Compound & Space group & System & Method & Remark & Result \\
\hline
C5 Mo1 Si3 Ta1 & P3m1 & - & RPA@PBEsol & doubtful: it includes the strain energy of another functional's geometry & heat of formation 0.02 eV per atom \\
Ba5 Bi2 O1 Se1 & P4/mmm & - & GGA-PBEsol & - & Debye temperature from elastic constants 183.1 K \\
WPd3Cu2 & P4/mmm & +1% biaxial strain in the (001) plane & r²SCAN & - & strain component in the direction normal to (001) -1.590 % \\
ordered PbMgS0.5Se1.5 & P4mm & - & GGA-PBEsol & - & bulk modulus K 55 GPa \\
Pt2 S3 Se3 Sn1 & P3m1 & biaxial ε∥ = -2.4%, (0001) plane & HSE06+D3 & - & me* 0.48 m0 \\
Ta-V compound TaV2 & Cmmm & under uniaxial strain of +1.6% in the [100] direction & SOGGA & - & mean density of states in a window of roughly ±0.2 eV centred on EF 1.622 states/eV per atom \\
C24H22N2O4 & P-1 & - & non-SCC DFTB+LJ (tight binding) & - & theoretical minimum vertical band gap 2.474 eV \\
Ca1 Cu1 O1 S1 & P4/nmm & - & r²SCAN & - & density 3.438 g/cm3; mean NN distance 2.245 angstrom; a 3.697 angstrom; lattice parameter c 10.72 angstrom; average S-site bond length (5 nearest neighbors) 2.569 angstrom \\
Nb1 S2 Se2 Sn1 & P-3m1 & biaxial ε∥ = +0.5%, (0001) plane & r²SCAN+D3(BJ) & - & strain component in the direction normal to (0001) -0.347 % \\
C4 Mo1 Si1 Ti2 & P3m1 & - & LDA & - & mean density of states in a window of roughly ±0.4 eV centred on EF 0.404 states/eV per atom \\
B2 RhGa & Pm-3m & - & GAM & - & mean density of states in a window of roughly ±0.2 eV centred on EF 0.413 states/eV per atom; ⟨vF⟩ 4.403 10⁵ m/s \\
iron nickel germanide (Fe5Ni6Ge) & C2/m & - & MACE-MPA-0 (machine-learned potential) & without LO-TO splitting & maximum zone-center phonon frequency (no LO-TO splitting) 253 cm^-1 \\
potassium lutetium telluride (KLuTe2) & R-3m & - & MACE-MPA-0 (machine-learned potential) & without LO-TO splitting & maximum zone-center phonon frequency (no LO-TO splitting) 137 cm^-1 \\
V-Ir compound V5Ir & Cmmm & at p = 6 GPa & r²SCAN & - & atomic volume 13.0 A^3/atom \\
sulfurous anhydride (SO2) & Aea2 & under uniaxial strain of -0.8% in the [100] direction & HSE06+BSE & - & binding energy Eb of the lowest-energy direct exciton 4.079 eV; lowest bright exciton energy 3.655 eV; lowest photon energy hν with α ≥ 10 μm⁻¹ 3.642 eV \\
Al6 Co2 Pt1 Rh2 Ru1 & Pmm2 & - & PET-OMat-S (machine-learned potential) & - & lowest optical phonon frequency at Γ (imaginary shown as negative) 92.88 cm^-1 \\
Al5PAs3Sb & Imm2 & Imm2 order with 40% unlike pairs & DD-RSH-CAM & - & theoretical bandgap energy 1.74 eV \\
Al8 C2 O1 S7 & Cm & biaxial ε∥ = -1.5%, (010) plane & MACE-MPA-0 (machine-learned potential) & - & atomic volume 18.6 A^3/atom \\
S2 Sb1 Sn1 Y4 & P2/m & - & r²SCAN & - & heat of formation -1.68 eV per atom \\
CoNiFeCu & Pmm2 & -1.5% biaxial strain in the (001) plane & GGA-PBEsol & - & theoretical bandgap energy 0.00 eV \\
ordered RuAsTe0.5Se0.5 & P-1 & at p = 6 GPa & TASK & - & theoretical minimum vertical band gap 1.281 eV \\
cesium iron selenide (Cs2FeSe2) & Ibam & - & r²SCAN & - & magnetization M 0.80 μ_B/atom \\
Ce-Pd-Al-In compound CePd2Al3In5 & Cm & biaxial ε∥ = -1.5%, (100) plane & GGA-PBEsol & - & magnetization M 0.09 μ_B/atom \\
In-Cu-Sn compound In2CuSn & Fm-3m & at p = 4 GPa & r²SCAN & - & theoretical bandgap energy 0.00 eV \\
orthorhombic zinc silicon nitride & Pna21 & +3% shear, axes [001] and [100] & mBJ & - & me* 0.37 m0 \\
cesium niobium sulfide (Cs3Nb2S11) & C2/c & - & HSE06 & doubtful: it includes the strain energy of another functional's geometry & heat of formation -0.98 eV per atom \\
Zr2FeIn3 & P63/mmc & on the lattice of Zr2FeAl3 & GGA-PBEsol & - & mean density of states in a window of roughly ±0.4 eV centred on EF 0.812 states/eV per atom; spin polarization near EF 6.71 %; modulus of rigidity (Hill average) 118.3 GPa; E_Hill 305.7 GPa; C11 404.1 GPa; C12 183.4 GPa \\
Co2Pt3Ni2 & R3m & - & EAM (force field) & - & lowest optical phonon frequency at Γ (imaginary shown as negative) 38.93 cm^-1 \\
ScSCl & Pmmn & - & LDA & - & heat of formation -2.23 eV per atom \\
indium telluride (In2Te) & Fmm2 & +3.6% shear, axes [100] and [010] & MS-PBEl & - & mean density of states in a window of roughly ±0.2 eV centred on EF 0.315 states/eV per atom; ⟨vF⟩ 7.084 10⁵ m/s \\
Ge7 Si2 Sn3 & Cm & +2% biaxial (010) strain at constant perpendicular cell length & GFN1-xTB (tight binding) & - & elastic strain energy 9.436 meV per atom; ⟨σ∥⟩ (tension positive) 2.768 GPa \\
francium nickel fluoride (Fr2NiF6) & Fm-3m & - & HSE06 & - & theoretical bandgap energy 4.45 eV \\